According to PBEsol, a (10-10)-oriented film of InSb (about 12 Å thick, with As for the outermost Sb) has an ionization potential (IP) of 4.82 eV.
At the PBEsol level, LiSbSe2(010) (Cm) (11.2 Å film) shows an ionization potential (IP) of 4.69 eV.
At the HSE06+D3(BJ) level, a 2D form of Al2Ga2SSeTe2 (remark: doubtful) shows an ionization potential (IP) of 6.08 eV.
At the r2SCAN level, rocksalt CaSe(110) (10.4 Å film) shows an ionization potential (IP) of 4.45 eV.